Computed values

## the reaction MoO(Cp)* → MoO* + (Cp)* on Mo(321)
harmonic transition-state theory on optB88-vdW//rev-vdW-DF2 results
remark: the same calculation in rev-vdW-DF2 missed its lab check on barriers; an adsorbate's ring lies on the surface, and has nearly left its metal
log10(kf/s⁻¹) at 200 °C: 8.3
log10(kf/s⁻¹) at 300 °C: 9.1
log10(kf/s⁻¹) at 400 °C: 9.7

## the reaction (MeCp)* → cyclo[C(CH2)CHCHCHCH]* + H* on Ir(100)
harmonic transition-state theory on r²SCAN+rVV10//rev-vdW-DF2 results
remark: the same calculation in rev-vdW-DF2 missed its lab check on barriers
log10(kf/s⁻¹) at 200 °C: 8.0
log10(kf/s⁻¹) at 300 °C: 8.8
log10(kf/s⁻¹) at 400 °C: 9.3
lg(k_rev/s⁻¹) at 300 °C, site-normalised, unit coverages: 3.4

## surface reaction HfBr(ads) + H(ads) → Hf(ads) + HBr(ads) on Hf/N-terminated HfN(100)
harmonic transition-state theory on r²SCAN+rVV10//rev-vdW-DF2 results
remark: the same calculation in rev-vdW-DF2 missed its lab check on barriers; freeing the products takes more than this barrier; probably too high; only an estimate, as no saddle converged; a reactant or product has no intact minimum
common logarithm of the rate constant of the forward reaction in s⁻¹ per site, at 200 °C and unit coverages: -24.4
common logarithm of the rate constant of the forward reaction in s⁻¹ per site, at 300 °C and unit coverages: -17.5
common logarithm of the rate constant of the forward reaction in s⁻¹ per site, at 400 °C and unit coverages: -12.7

## reaction Ru(PhEt)* → Ru(cyclo[C(CH2CH2)CHCHCHCHCH])* + H* on Ru(10-15), PhEt: ethylbenzene
harmonic transition-state theory on RPBE//rev-vdW-DF2 results
remark: an adsorbate's ring lies on the surface, and has nearly left its metal
log10(kf/s⁻¹) at 200 °C: 9.3
log10(kf/s⁻¹) at 300 °C: 9.9
log10(kf/s⁻¹) at 400 °C: 10.3

## surface dissociation step SiCl3CH2CHCH2* + * → SiCl2CH2CHCH2* + Cl* on Co/Si-terminated CoSi2(110)
harmonic transition-state theory on optB88-vdW//rev-vdW-DF2 results
remark: the same calculation in rev-vdW-DF2 missed its lab check on barriers
log10(kf/s⁻¹) at 200 °C: 6.2
log10(kf/s⁻¹) at 300 °C: 7.2
log10(kf/s⁻¹) at 400 °C: 8.0
lg(k_rev/s⁻¹) at 300 °C, site-normalised, unit coverages: -0.6
log10 of the reactive sticking probability at 300 °C: -0.1

## H-elimination step cyclo[C(CHCH2)CHCHCHCH]* → cyclo[C(CHCH)CHCHCHCH]* + H* on an Rh(100) slab
harmonic transition-state theory on optB88-vdW//rev-vdW-DF2 results
remark: the same calculation in rev-vdW-DF2 missed its lab check on barriers
log10(kf/s⁻¹) at 200 °C: 7.8
log10(kf/s⁻¹) at 300 °C: 8.7
log10(kf/s⁻¹) at 400 °C: 9.3
lg(k_rev/s⁻¹) at 300 °C, site-normalised, unit coverages: 8.4

## the reaction Cu(Cp)* → Cu(cyclo[CCHCHCHCH])* + H* on Al/Cu-terminated θ-CuAl2(101)
harmonic transition-state theory on RPBE//rev-vdW-DF2 results
log10(kf/s⁻¹) at 200 °C: 0.1
log10(kf/s⁻¹) at 300 °C: 2.3
log10(kf/s⁻¹) at 400 °C: 3.9
lg(k_rev/s⁻¹) at 300 °C, site-normalised, unit coverages: 5.0

## the reaction Al(CH3)2Cl* → Al(CH3)Cl* + CH3* on Al/Ni-terminated NiAl(110) precovered with 2.4 acac per nm², 1.64 nm² cell, acac: acetylacetonate
harmonic transition-state theory on RPBE//rev-vdW-DF2 results
remark: the saddle has no imaginary mode on a rigid slab; may be too fast, as any rise to the separated fragments isn't counted; the reactant is unbound in this method, so this means little
log10(kf/s⁻¹) at 200 °C: 5.1
log10(kf/s⁻¹) at 300 °C: 6.4
log10(kf/s⁻¹) at 400 °C: 7.3

## the reaction Ni(tmeda)Cl2* → NiCl2* + tmeda* on Ni/Si-terminated NiSi(111) precovered with 5.2 CH3 per nm², 1.54 nm² cell, tmeda: tetramethylethylenediamine
harmonic transition-state theory on r²SCAN+rVV10//rev-vdW-DF2 results
remark: the same calculation in rev-vdW-DF2 missed its lab check on clean surfaces' barriers; DFT didn't follow the whole path; may be too fast, as any rise to the separated fragments isn't counted; may be bound too weakly, as this method favours another spin
log10(kf/s⁻¹) at 200 °C: 6.2
log10(kf/s⁻¹) at 300 °C: 7.4
log10(kf/s⁻¹) at 400 °C: 8.2
log10 of the reactive sticking coefficient at 300 °C, neglecting site blocking by the layer: -9.6

## formation of surface-bound Al(Me-amd) and CH3CH(CH2)CH3 species from adsorbed Al(CH3CH(CH2)CH3)(Me-amd) on the Al/Ru-terminated RuAl(110) facet, Me-amd: N,N'-dimethylacetamidinate
harmonic transition-state theory on RPBE//rev-vdW-DF2 results
log10(kf/s⁻¹) at 200 °C: 13.0
log10(kf/s⁻¹) at 300 °C: 13.1
log10(kf/s⁻¹) at 400 °C: 13.1
lg(k_rev/s⁻¹) at 300 °C, site-normalised, unit coverages: 7.7